Simulation summary

cadmium metastannate (R3c) by DFT-PBEsol (remark: doubtful) -> average high-frequency dielectric constant 5.294, n$_{∞}$ (orientational average) 2.301